{"compound": "AlCo2AgTe4", "space_group": "I-42m", "method": "DFT (PBEsol)", "remark": "not the ground state; doubtful: the cell is unstable against strain in DFT", "K_0 [GPa]": 67}
{"compound": "AlGa2B2As5", "space_group": "Cm", "system": "(010) in-plane biaxial strain of -0.5%", "method": "HSE06 hybrid DFT", "calculated E_g [eV]": 1.21}
{"compound": "Ni2VZrSi4", "space_group": "P4mm", "method": "revTPSS", "remark": "doubtful: it includes the strain energy of another functional's geometry", "ΔE_f [eV per atom]": -0.65}
{"compound": "Bi4Cu3La3", "space_group": "I-43d", "system": "+1% strain applied along the [110] axis", "method": "r2SCAN meta-GGA", "D_calc [g cm⁻³]": 9.306, "⟨d_NN⟩ [Å]": 2.883, "d_min(La–first shell) [Å]": 3.084, "longest La bond length in the first coordination shell [Å]": 3.567, "average strain perpendicular to the loading direction [%]": -0.225}
{"compound": "Co2Pt2Ni3", "space_group": "C2/m", "method": "HSE06 hybrid DFT", "remark": "doubtful: it relaxed to a cell whose proportions differ from the given one's by over 8%", "calculated E_g [eV]": 0.00}
{"compound": "SbGaBr6", "space_group": "R-3", "method": "r2SCAN meta-GGA", "V/N [A^3/atom]": 29.5}
{"compound": "BaCa2Ag3O6", "space_group": "C2/m", "system": "on the lattice of BaSr2Ag3O6", "method": "SOGGA", "average DOS within approximately ±0.4 eV of the Fermi level [states/eV per atom]": 0.174}
{"compound": "Cd4ZnS5", "space_group": "I-4m2", "system": "-1.6% biaxial strain in the (001) plane", "method": "PET-MAD-S 1.6 (machine-learned potential)", "strain energy E_s [meV per atom]": 2.106, "mean in-plane normal stress in the tension-positive convention [GPa]": -0.887}
{"compound": "beta-Pt3Nb", "system": "(010) in-plane biaxial strain of -2.4%", "method": "DFT (PBEsol)", "average DOS within approximately ±0.4 eV of the Fermi level [states/eV per atom]": 0.508, "strain energy E_s [meV per atom]": 29.22, "mean in-plane normal stress in the tension-positive convention [GPa]": -12.59}
{"compound": "CoRu2Nb", "space_group": "Pmm2", "method": "r2SCAN meta-GGA", "ΔE_f [eV per atom]": -0.09}
{"compound": "HgMo3", "space_group": "Pm-3n", "method": "r2SCAN meta-GGA", "ΔE_f [eV per atom]": 0.37}
{"compound": "AlHf2", "space_group": "I4/mmm", "measured": "AlHf2 (I4/mcm): density 10.283 g/cm³ (X-ray)", "method": "r2SCAN meta-GGA", "D_calc [g cm⁻³]": 10.58, "⟨d_NN⟩ [Å]": 2.931, "a-axis length [Å]": 3.353, "unit-cell parameter c [Å]": 10.72, "mean Hf-site bond distance (CN = 10) [Å]": 3.062}